DFT results

Within r2SCAN+rVV10, AsON (Pmn2$_{1}$) is found to have a magnetic moment of 0.00 μB per atom. Interstitial H in CoNiSi4 (R-3m) was studied in r²SCAN, where its change in total magnetization of the cell upon insertion of one H atom equals 0.00 μB. CdS$_{2}$ (Pbca) was studied in r2SCAN+rVV10, where its D$_{calc}$ equals 4.59 g/cm³, its E$_{hull}$ (compound itself excluded from the hull) equals 46 meV atom⁻¹ and its E$_{coh}$ per atom equals 2.97 eV atom⁻¹. Within r²SCAN, the (010) surface of BaAc4NiS4 (Cmcm) (no spin) is found to have a vacuum work function of 1.18 eV.